Simulation summary

formula; symmetry; system; method; remark; result; expt.
rock salt lead selenide; Fm-3m; at 2 GPa; r²SCANh+SOC; -; theoretical E_g (direct) 0.160 eV; PbSe (rocksalt, Fm-3m) at ambient pressure: smallest direct gap 0.29 eV (300 K, direct)
CsZn2; Imma; -; r²SCAN; -; volume per atom 38 Å3/atom; -
CdSnGeO4; Pmc21; -; r²SCAN; -; electron effective mass m* 1.29 m_0; -
ordered Hf0.5Ti0.5Ge; P2/m; -; GGA-PBEsol; without LO-TO splitting; ω_max(Γ) 273 cm⁻¹; -
Ga2AlP3; I-4m2; -; GGA-PBEsol; -; volume per atom 20 Å3/atom; -
LaScNi2Sn2; P-3m1; -; r²SCAN+SOC; -; volume per atom 21 Å3/atom; -
Ba2NF; R-3m; (0001) plane strained biaxially by +2.4%, remaining dimensions unchanged; GGA-PBEsol; -; lowest Γ-point phonon frequency excluding acoustic modes (imaginary reported as negative) -53.65 cm⁻¹; -
Nb2IrAl3; P63/mmc; -; r²SCAN; -; "phonon-induced electrical resistivity parallel to the basal plane at room temperature 63.93 uOhm cm; ρ_c (phonon-limited, 300 K) 31.24 uOhm cm; λ_e-ph 0.383; 300 K electron mean free path 4.698 nm"; -